First-principles data

Within AM05, CaMg3H4N4 [P2] is found to have an elastic Debye temperature of 535.2 K. Within r2SCAN, 2H-aluminum monophosphide is found to have a calculated smallest direct gap of 2.912 eV. Measurements on AlP (zincblende, F-43m) find a smallest direct gap of 3.62 eV (300 K, excitonic gap, photoluminescence). K<sub>5</sub>AuP<sub>2</sub> [R-3m] was studied in PBEsol (remark: doubtful), where its static dielectric constant equals 14.7. Within r2SCAN+D3(BJ), BiAsTe<sub>3</sub> [Cm] is found to have an electron effective mass of 0.17 m_e. Within PET-MAD-S 1.6 (machine-learned potential), MgZr<sub>2</sub>O<sub>5</sub> [Cmcm] is found to have a shear modulus (Hill average) of 62.93 GPa, a Young's modulus (Hill average) of 165.8 GPa, a Poisson's ratio (Hill average) of 0.317, a longitudinal speed of sound in a polycrystal of 7.289 km/s, a transverse speed of sound in a polycrystal of 3.772 km/s and an elastic Debye temperature of 528.5 K. Within AK13, CsAlSbH [R3m] is found to have a mean electronic relative permittivity of 5.369 and a long-wavelength refractive index (mean over directions) of 2.317. Within r2SCAN, In3Ga2P3As2 [Imm2] (+2% biaxial strain in the (001) plane) is found to have a volume of 25.0 Å³/atom. Within PET-MAD-S 1.6 (machine-learned potential), InGa2AlN2Sb2 [Pm] is found to have a shear modulus (Hill average) of 25.39 GPa, a Young's modulus (Hill average) of 67.72 GPa, a Poisson's ratio (Hill average) of 0.334, a longitudinal speed of sound in a polycrystal of 4.188 km/s, a transverse speed of sound in a polycrystal of 2.093 km/s and an elastic Debye temperature of 258.4 K.